{"compound": "α-cristobalite SiO2(101) surface with 4.9 single silanol groups per nm²", "system": "Si atom (in C4H12NO3Si; bonded to H, O and N, and to O of the surface) of the adsorbed product of the step O-SiH2(NEt2)* + O3 → O-SiH(NEt2)(OOOH)* (earlier: SiH2(NEt2)2 binds at O-H and loses NEt2 as HNEt2), adsorbed at an areal density of 0.61/nm²", "method": "r2SCAN on r2SCAN+rVV10 geometries", "remark": "the product may have lower forms", "Bader effective charge of silicon in the ground state [e]": 3.02, "Bader charge on Si in the core-hole state, including the charge of the hole [e]": 2.87, "Bader electrons gained by the adsorbate upon core-hole creation (overestimates the charge transfer)": 0.24}
{"compound": "p(2×2) asymmetric-dimer reconstruction of clean Si(100)", "system": "surface Si atom (bonded to 3 Si, and to Cl and Mo of the adsorbate; 0.4 Å below the adsorbate-free surface's top heavy atom) beside reacted MoCl5 (split into Cl3Mo (on Si) and 2 × Cl (on Si)), adsorbed at an areal density of 0.85/nm²", "method": "r2SCAN on r2SCAN+rVV10 geometries", "remark": "other products may be lower", "Bader effective charge of silicon in the ground state [e]": 0.22, "Bader charge on Si in the core-hole state, including the charge of the hole [e]": -0.77}